First-principles data

compound  symmetry  experiment  functional  shear elastic modulus [GPa]  Young's modulus E [GPa]  Poisson's ratio  mass per unit volume [g/cm³]  bulk modulus [GPa]  universal anisotropy factor A$_{U}$
TeSe2  C2  -  r²SCAN+rVV10  13.5  33.5  0.25  5.48  17.2  5.8
NiCo$_{2}$ScC  P4/mmm, No. 123  -  r2SCAN  89.6  232  0.29  6.79  188  0.69
In$_{2}$CuSe$_{2}$S$_{2}$  C2, No. 5  -  r²SCAN+rVV10  10.4  28.7  0.38  5.03  38.1  4.6
V$_{3}$C$_{2}$  Cmcm, No. 63  -  r2SCAN  173  432  0.25  6.06  287  0.04
Sn$_{3}$PdSr$_{3}$  C2/m, No. 12  -  r2SCAN  25.1  63.3  0.26  5.63  44.3  0.17
Sc2ZrAu2  P4/mbm  -  r2SCAN  34.9  94.9  0.36  9.25  110  0.78
bismuth monosulfide (BiS)  Cm, No. 8  BiS (phase not stated): density = 7.7 g/cm³  r²SCAN+rVV10  18.5  46.8  0.26  7.30  26.0  2.3
PtIr$_{2}$Nb$_{3}$  P4/mmm, No. 123  -  r2SCAN  111  291  0.32  14.9  264  1.1
V$_{2}$Ca$_{3}$Si$_{3}$O$_{12}$  P-1, No. 2  V2Ca3Si3O12 (goldmanite, Ia-3d): density = 3.765 g/cm³ (X-ray)  r²SCAN+U  78.8  202  0.28  3.76  156  0.06
RhErGe  Pnma, No. 62  -  r2SCAN  62.2  162  0.30  10.4  134  0.32
HfBa$_{2}$S$_{4}$  I4/mmm, No. 139  -  r²SCAN+rVV10  33.8  86.2  0.28  5.06  64.1  0.62
ZnCaSr$_{4}$  P4/mmm, No. 123  -  r2SCAN  9.3  23.3  0.25  2.84  15.8  0.50